Computed values

With PET-OMat-S (machine-learned potential), we obtain for AgCuIn2Te4 in I-42m, No. 121 (-1% biaxial strain in the (001) plane) a lowest zone-center optical phonon frequency (negative if imaginary) of 36.06 1/cm.